DFT results

crystal	space group	case	experiment	method	result
In3Al3P5As	Cm	-	-	HSE06	calculated density 3.882 g cm⁻³; avg. NN distance r$_{NN}$ 2.423 Å; cell parameter a 14.99 Å; length of lattice vector b 4.031 Å; c-axis length 9.627 Å; conventional unit cell angle β 105.6 degrees
Y2PtIn	P4/mmm	-	-	r2SCAN	calculated density 8.489 g cm⁻³; avg. NN distance r$_{NN}$ 3.084 Å; cell parameter a 3.564 Å; c-axis length 7.512 Å; mean bond length between the Pt site and its 8 nearest neighbours 3.020 Å
Ge$_{4}$AsP$_{3}$	No. 107	-	-	r2SCAN	calculated density 5.152 g cm⁻³; avg. NN distance r$_{NN}$ 2.404 Å; cell parameter a 5.065 Å; c-axis length 11.52 Å; average distance from P to its 5 nearest neighbors 2.535 Å; average distance from As to its 5 nearest neighbors 2.565 Å
HfTi2O6	C2	-	-	r2SCAN	calculated density 5.408 g cm⁻³; avg. NN distance r$_{NN}$ 1.931 Å; cell parameter a 5.867 Å; length of lattice vector b 8.486 Å; c-axis length 5.306 Å; conventional unit cell angle β 120.6 degrees
NaK$_{2}$I$_{3}$ (sodium potassium iodide)	No. 139	-	-	r2SCAN	calculated density 3.236 g cm⁻³; avg. NN distance r$_{NN}$ 3.360 Å; cell parameter a 4.903 Å; c-axis length 20.57 Å; mean bond length between the I site and its 6 nearest neighbours 3.456 Å
TaNb$_{3}$C$_{2}$As$_{2}$	No. 156	-	-	r2SCAN	calculated density 9.173 g cm⁻³; avg. NN distance r$_{NN}$ 2.337 Å; cell parameter a 3.341 Å; c-axis length 11.86 Å; mean bond length between the As site and its 6 nearest neighbours 2.672 Å
LaSi$_{3}$Ge$_{2}$	No. 44	-	-	r2SCAN	calculated density 5.187 g cm⁻³; avg. NN distance r$_{NN}$ 2.587 Å; cell parameter a 3.824 Å; length of lattice vector b 9.768 Å; c-axis length 6.315 Å; average distance from Ge to its 3 nearest neighbors 2.508 Å
BeCdSe$_{2}$ (beryllium cadmium selenide)	No. 115	-	-	r2SCAN	calculated density 5.160 g cm⁻³; avg. NN distance r$_{NN}$ 2.373 Å; cell parameter a 3.913 Å; c-axis length 5.872 Å; mean bond length between the Cd site and its 4 nearest neighbours 2.623 Å
InGaAlPTe$_{3}$	No. 8	-	-	r2SCAN	calculated density 4.990 g cm⁻³; avg. NN distance r$_{NN}$ 2.539 Å; cell parameter a 13.84 Å; length of lattice vector b 4.139 Å; c-axis length 7.353 Å; conventional unit cell angle β 98.98 degrees
intermetallic LaZnGa$_{2}$	No. 166	-	-	r2SCAN	calculated density 6.590 g cm⁻³; avg. NN distance r$_{NN}$ 2.724 Å; cell parameter a 4.257 Å; c-axis length 16.55 Å; mean bond length between the Zn site and its 6 nearest neighbours 2.584 Å
YAuOS	No. 67	-	-	HSE06	calculated density 7.845 g cm⁻³; avg. NN distance r$_{NN}$ 2.320 Å; cell parameter a 5.574 Å; length of lattice vector b 5.603 Å; c-axis length 9.053 Å; mean bond length between the Y site and its 4 nearest neighbours 2.249 Å
rock-salt TiN	No. 225	(001)-plane biaxial strain: +0.5%	unstrained TiN (cubic, Fm-3m): density 5.44 g/cm³ (theoretical (X-ray) density)	r2SCAN	calculated density 5.377 g cm⁻³; avg. NN distance r$_{NN}$ 2.112 Å; shortest Ti–X distance (X in the first shell) 2.112 Å; maximum first-shell bond length around titanium 2.127 Å; strain perpendicular to the (001) plane -0.196 %
NaLiSrBr4	Cm	-	-	r2SCAN	calculated density 3.296 g cm⁻³; avg. NN distance r$_{NN}$ 2.715 Å; cell parameter a 15.18 Å; length of lattice vector b 4.496 Å; c-axis length 6.880 Å; conventional unit cell angle β 110.3 degrees
SrNi3ZnAl	P2/m	-	-	r2SCAN	calculated density 6.283 g cm⁻³; avg. NN distance r$_{NN}$ 2.559 Å; cell parameter a 5.101 Å; length of lattice vector b 3.934 Å; c-axis length 5.324 Å; conventional unit cell angle β 118.3 degrees
intermetallic Sr$_{2}$NiAu$_{3}$Zn$_{4}$	No. 38	-	-	r2SCAN	calculated density 8.861 g cm⁻³; avg. NN distance r$_{NN}$ 2.636 Å; cell parameter a 6.121 Å; length of lattice vector b 6.040 Å; c-axis length 11.01 Å; average distance from Au to its 5 nearest neighbors 2.659 Å
RbSc$_{2}$Cl$_{7}$ (rubidium scandium chloride)	No. 65	-	-	r2SCAN	calculated density 2.660 g cm⁻³; avg. NN distance r$_{NN}$ 2.647 Å; cell parameter a 8.074 Å; length of lattice vector b 13.12 Å; c-axis length 4.990 Å; first-shell ⟨d⟩ at the Cl site 2.799 Å
CaLu$_{2}$O$_{4}$ (calcium lutetium oxide)	No. 63	-	CaLu2O4 (CaFe2O4 type, Pnma): density 8.09 g/cm³ (single crystal, X-ray diffraction)	r2SCAN	calculated density 8.084 g cm⁻³; avg. NN distance r$_{NN}$ 2.206 Å; cell parameter a 3.232 Å; length of lattice vector b 10.74 Å; c-axis length 10.74 Å; mean bond length between the Lu site and its 6 nearest neighbours 2.238 Å
PF$_{3}$	No. 40	at 1.5 GPa	-	r²SCAN+D3(BJ)	calculated density 2.436 g cm⁻³; avg. NN distance r$_{NN}$ 1.581 Å; shortest P–X distance (X in the first shell) 1.580 Å; maximum first-shell bond length around phosphorus 1.584 Å
CaAl2La	Fm-3m	-	-	PBEsol	calculated density 3.781 g cm⁻³; avg. NN distance r$_{NN}$ 3.215 Å; cell parameter a 7.424 Å; mean bond length between the Al site and its 8 nearest neighbours 3.215 Å
Sn$_{5}$C$_{3}$Ge$_{2}$	No. 119	-	-	PBEsol	calculated density 6.326 g cm⁻³; avg. NN distance r$_{NN}$ 2.338 Å; cell parameter a 3.846 Å; c-axis length 27.49 Å; first-shell ⟨d⟩ at the Sn site 2.323 Å
CuSn2Sb	R3m	-	-	r2SCAN	calculated density 7.211 g cm⁻³; avg. NN distance r$_{NN}$ 2.753 Å; cell parameter a 4.241 Å; c-axis length 18.74 Å; mean bond length between the Cu site and its 6 nearest neighbours 2.716 Å
intermetallic Co$_{2}$NiIn$_{3}$	No. 12	-	-	PBEsol	calculated density 9.492 g cm⁻³; avg. NN distance r$_{NN}$ 2.579 Å; cell parameter a 9.086 Å; length of lattice vector b 4.088 Å; c-axis length 5.322 Å; conventional unit cell angle β 112.8 degrees
SrHg2Ge2	I4/mmm	-	-	r2SCAN	calculated density 8.513 g cm⁻³; avg. NN distance r$_{NN}$ 2.915 Å; cell parameter a 4.585 Å; c-axis length 11.77 Å; mean bond length between the Ge site and its 8 nearest neighbours 3.010 Å
Na2HgSiSSe3	Cm	-	-	r2SCAN	calculated density 4.492 g cm⁻³; avg. NN distance r$_{NN}$ 2.418 Å; cell parameter a 7.758 Å; length of lattice vector b 8.094 Å; c-axis length 6.821 Å; conventional unit cell angle β 110.2 degrees